Simulation summary

SrLiP (space group P63/mmc) was studied in r²SCAN, where its bulk modulus equals 48 GPa. tetragonal GeCO4 (space group I-4, No. 82) was studied in SevenNet-l3i5 (machine-learned potential), where its bulk modulus equals 55 GPa. Within SevenNet-l3i5 (machine-learned potential), monoclinic Mo4Mn5CrCo2 (space group C2/m, No. 12) is found to have a bulk modulus of 177 GPa. orthorhombic Cu2HgGeSe3Te (space group Amm2, No. 38) was studied in PET-MAD-S 1.6 (machine-learned potential), where its bulk modulus equals 56 GPa. Hf2MnPt9 (space group P4/mmm) was studied in r²SCAN, where its bulk modulus equals 240 GPa. Within PET-OMat-S (machine-learned potential), orthorhombic Os2Au5Si (space group Pbam, No. 55) is found to have a bulk modulus of 171 GPa. tetragonal Cs2SnBr4I2 (space group I4/mmm, No. 139) (on the lattice of Cs2SnCl4I2) was studied in PET-MAD-S 1.6+D3(BJ) (machine-learned potential), where its bulk modulus equals 23 GPa. trigonal Cs2CeBr6 (space group P-3m1, No. 164) was studied in PET-OMat-S (machine-learned potential), where its bulk modulus equals 7 GPa. monoclinic LuY5Bi6 (space group C2/m, No. 12) was studied in PET-OMAD-S (machine-learned potential), where its bulk modulus equals 56 GPa. Within PBEsol, CaGeAs2O8 (space group C2/m) is found to have a bulk modulus of 71 GPa. Within HSE06, tetragonal Ca2MgAg4Zn3 (space group P-4m2, No. 115) is found to have a bulk modulus of 52 GPa. rhombohedral Sc2Rh4ZnAl (space group R-3m, No. 166) (on the lattice of Sc2Rh4ZnSn) was studied in PET-OMat-S (machine-learned potential), where its bulk modulus equals 122 GPa. rhombohedral Sc8Ge4TeSe3 (space group R-3m, No. 166) (on the lattice of Sc8Si4TeSe3) was studied in r²SCAN (remark: doubtful: differences from other cells or methods may come from unequal k-meshes, smearings or other settings), where its bulk modulus equals 80 GPa. hcp Al (space group P63/mmc, No. 194) was studied in HSE06, where its bulk modulus equals 79 GPa. In experiments on Al (Fm-3m), the bulk modulus is 75.5 GPa (293 K). Within PET-OMat-S (machine-learned potential), monoclinic Hf3NbN4 (space group C2/c, No. 15) is found to have a bulk modulus of 258 GPa. hexagonal SrMgGa4 (space group P6/mmm, No. 191) was studied in PET-OMAD-S (machine-learned potential), where its bulk modulus equals 44 GPa.